Crystal, Symmetry, Case, Theory, Remark, Result
Ir1 O12 Sc6, R-3, -, DFT-r2SCAN, doubtful, electron band mass 2.90 m₀
SrCaAuSi3, Fmmm, "Sb substituting for Si (site 1 of 2), 1 in 12", r²SCAN+SOC, -, substitution energy E_sub 0.46 eV
As2 O2 Sr2 Zn3, I4/mmm, "(100) surface, 8.1 Å film", DFT-HSE06, -, VBM depth below vacuum 4.13 eV
ordered Mg0.5Cd0.5Se0.25Te0.75, R3m, "vanadium substituting for Cd (next to 4 Te), 1 in 8", DFT-PBEsol, -, substitution energy E_sub 1.66 eV
Au8Zn2Sn, C2/m, -, DFT-HSE06, -, density of states N(E) averaged over approximately EF ± 0.4 eV 0.220 states/eV per atom
O1 Si1 Sr3, Imma, -, vdW-DF, -, formation enthalpy -1.57 eV atom⁻¹
S8 Sn3 Ti1, P2/m, "ultrathin sheet, 1 layer", rev-vdW-DF2, -, cleaving energy 0.30 J m-2
Co3 Fe3 Ga2, Pmmm, -, N12, -, density of states N(E) averaged over approximately EF ± 0.4 eV 0.828 states/eV per atom; spin polarization near EF -29.04 %; maximum atom-resolved spin moment 2.586 μB